According to PBEsol, Mn$_2$GaAlGe$_2$ [No. 99] ((110)-plane biaxial strain: -2.4%, cell clamped out of plane) has a net spin moment of 0.54 μB per atom.
According to PBE, Ta2Co3Si [P63/mmc] has a net spin moment of 0.00 μB per atom.
According to LDA, LaFeNi4 [P-6m2] (+1.2% biaxial strain in the (11-20) plane) has a net spin moment of 0.65 μB per atom.
At the PBE level, Sr$_2$ZrRuO$_6$ [No. 87] (-1.6% equibiaxial strain in (100)) shows a net spin moment of 0.20 μB per atom.
According to PBE, CoNi$_3$B$_2$ [No. 42] (-1.5% uniaxial strain parallel to [001]) has a net spin moment of 0.15 μB per atom.
At the PBEsol level, SrMn2BiO6 [I4mm] (spins ferromagnetic) shows a net spin moment of 0.70 μB per atom.
According to PBEsol, Ag$_2$CoAl [No. 156] (under an applied pressure of 2.5 GPa) has a net spin moment of 0.26 μB per atom.
At the PBE level, Fe2Co2PdPtMnNi [R3m] (at 12 GPa) shows a net spin moment of 1.12 μB per atom.
At the revTPSS level, V$_3$Ti$_2$Ge$_3$ [No. 193] (constrained to the Hf$_3$Ti$_2$Ge$_3$ lattice) shows a net spin moment of 0.36 μB per atom.
At the PBE+U+D3(BJ) level, Cu$_2$CdSnO$_4$ [No. 164] (under an applied pressure of 16 GPa) shows a net spin moment of 0.00 μB per atom.
According to PBE, Mn$_2$ZnAl [No. 123] (+0.75% [110]/[001] shear strain) has a net spin moment of 1.26 μB per atom.
According to PBE+U, Li$_4$Fe$_2$OF$_8$ [No. 9] has a net spin moment of 0.00 μB per atom.